PBE run on Sn2GeSi (P3m1) (remark: doubtful: it includes the strain energy of another functional's geometry) finished: formation energy = 0.12 eV/atom
PBEsol run on Hg2Zn2Se3Te (Pm) finished: calculated band gap = 0.00 eV
PBEsol run on Cu2CaS2 (I4/mmm) finished: bulk modulus B0 = 86 GPa
PBE run on Al2Mo (Fm-3m) finished: V/N = 18.8 Å3/atom
LDA run on ferroelectric orthorhombic hafnium oxide finished: wavenumber of the lowest-lying optical phonon at the Brillouin zone centre (negative if imaginary) = 127.8 cm⁻¹, average electronic part of the relative permittivity = 5.093, n∞ (orientational average) = 2.257; vs experiment: HfO2 (phase not stated): electronic permittivity 4 (from refractive index squared), refractive index 2.08 (at 480 nm)
SevenNet-l3i5 (machine-learned potential) run on YGa2Sc2N5 (I-4m2) (remark: without LO-TO splitting) finished: ω_max(Γ) = 664 cm⁻¹
LDA run on Al3GaAs4 (P-4m2) (remark: without LO-TO splitting) finished: ω_max(Γ) = 395 cm⁻¹
r2SCAN run on Pb4S3Se (Pmmm) finished: a-axis lattice constant = 4.261 Å, lattice parameter b = 6.028 Å, c lattice constant = 8.526 Å, crystallographic density Dx = 7.614 g cm⁻³, ⟨dNN⟩ = 2.993 Å, shortest S–X distance (X in the first shell) = 2.968 Å
PW91 run on Zn7CdS8 (P3m1), [0001], [1-100] shear strain component = +3.6% finished: calculated minimum direct band gap = 1.504 eV
r2SCAN+D3(BJ)-ATM run on Zn2SeS (P3m1), under uniaxial strain of -2% in the [11-20] direction finished: calculated band gap = 2.01 eV
WC run on Si9Ge3N16 (P1) (remark: doubtful) finished: mh* (harmonic average over directions) = 1.488 m₀
PBEsol run on Mg5ZnO6 (Amm2) finished: formation energy = -2.49 eV/atom
r2SCAN run on KLaRu2Se6 (P4/mmm) finished: magnetic moment per atom = 0.37 μB/atom
SevenNet-0 (machine-learned potential) run on Ba2TiNbO6 (P4/mmm), +2% uniaxial strain along [100] finished: V/N = 13.9 Å3/atom
HSE06@PBE run on GeSe (germanium selenide), 2D form finished: calculated minimum direct band gap = 1.540 eV
PET-OMat-S (machine-learned potential) run on Al2PAs (R3m), +1% biaxial strain parallel to (0001) finished: energy relative to the unstrained structure = 2.291 meV atom⁻¹, mean biaxial stress (tension positive) = 1.617 GPa